DFT results

* methylated amorphous SiO2 (a model of SiOCH), with 2.8 Si-CH3 and 1.4 OH per nm², reaction O-H* + HfCpCl3 → O-HfCl3* + CpH (HfCpCl3 = trichloro(cyclopentadienyl)hafnium), 1.45 nm² cell, gas at 10 Pa: transition-state theory on rev-vdW-DF2//r²SCAN+rVV10 (remark: this method missed its lab check on sticking probabilities; one patch of a glass that a learned potential made; the slab may have a lower form; with estimated vibrations) common logarithm of the forward reaction rate coefficient (per second, from the adsorbed state) at 250 °C 3.8